DFT results

Q: What does RPBE ΔSCF on r2SCAN+rVV10 geometries give for a surface Ir atom (bonded to 9 Ir, and to Si of the adsorbate; 0.1 Å above the adsorbate-free surface's top heavy atom; one of 2 alike) beside intact adsorbed SiF2 on clean Ir(111) surface (θ = 0.98 nm⁻²) (remark: its lab check passed, but had no case like this)?
A: The Ir 4f7/2 XPS peak position on a Fermi-referenced binding-energy scale calibrated with one measured line is 60.39 eV and the Ir 4f7/2 chemical shift referenced to the substrate's own Ir 4f7/2 line is -0.42 eV.